r2SCAN predicts that NdPt4In in F-43m has a formation energy of -0.88 eV/atom. PBEsol gives beryllium aluminium oxide (BeAl2O4) in Fd-3m a formation energy of -2.98 eV/atom. When BeAl2O4 (chrysoberyl, Pnma) is measured, the formation enthalpy is -2300.8 kJ/mol (298 K). r²SCAN+rVV10 predicts that HgK2 in P63/mmc has a formation energy of -0.05 eV/atom. r²SCAN+rVV10 gives CaCd3Sb4O14 in R-3m a formation energy of -1.81 eV/atom. r2SCAN predicts that Mg8NiRh12CuAs12 in Pm-3m has a formation energy of -0.63 eV/atom. r²SCAN+rVV10 predicts that Ag3As2Cs7I6K2 in R-3m has a formation energy of -1.24 eV/atom. r²SCAN+D4 predicts that AlCuP2Se6 in R3 has a formation energy of -0.37 eV/atom. r2SCAN gives Ni9Si in Cmmm a formation energy of -0.15 eV/atom. r2SCAN predicts that potassium calcium trifluoride (KCaF3) in Pnma has a formation energy of -3.72 eV/atom. r2SCAN gives Ba6CsO21Zr7 in R-3 a formation energy of -3.46 eV/atom. PBEsol predicts that AsGaTa in P4/nmm has a formation energy of -0.39 eV/atom. r²SCAN+rVV10 gives Ba3BiO in Pm-3m a formation energy of -1.75 eV/atom. r2SCAN gives Pd19Tl5 in Pmmm a formation energy of -0.20 eV/atom. r²SCAN+rVV10 predicts that HfWMoC2N2H2 in P3m1 has a formation energy of -0.57 eV/atom. HSE06 gives Cs8O12Pb7Sn in P21/m a formation energy of -1.22 eV/atom. PBEsol gives Ca2Ge3Ir in P6/mmm a formation energy of -0.57 eV/atom. r²SCAN+rVV10 gives Ag2CsI3 in Cmcm a formation energy of -0.77 eV/atom. r2SCAN gives Al5V5O20·H2O in P1 a formation energy of -2.65 eV/atom. r²SCAN+U gives AsMg8NO31V15 in P1 a formation energy of -2.56 eV/atom. r2SCAN predicts that BN in R3m has a formation energy of -1.30 eV/atom. As measured, BN (phase not stated) has a formation enthalpy of -251 kJ/mol (298 K, fluorine bomb calorimetry). r2SCAN gives CaCu4La in C2/m a formation energy of -0.14 eV/atom. PBEsol predicts that titanium diboride (TiB2) in I41/amd has a formation energy of -1.11 eV/atom. In experiments on TiB2 (AlB2 type, P6/mmm), the formation enthalpy is -323.84 kJ/mol, or -1.1188 eV/atom (298 K). r²SCAN+rVV10 gives Bi3S6Sb in P21/m a formation energy of -0.42 eV/atom. r2SCAN predicts that CuZrTaS5 in Cmc21 has a formation energy of -1.21 eV/atom.